At the r2SCAN+U level, CrPdAgF6 [P4_2nm] shows a mass per unit volume of 5.07 g/cm3 and an energy above the lowest-energy combination of other phases of 51 meV atom⁻¹.

At the HSE06 level, Sn2Rb2BrF5 [Cm] shows a formation energy from the elements of -2.34 eV atom⁻¹.